Formula  Space group  Case  Theory  Remark  Surface energy σ [J/m2]
InBP2  P3m1  (11-20) surface, 7.2 Å film  PET-OMat-S (machine-learned potential)  -  -0.02
Hf2Ni2Au  P4/mbm  (100) surface, 6.9 Å thick film  MS-PBEl  doubtful: it includes the strain energy of another functional's geometry  2.16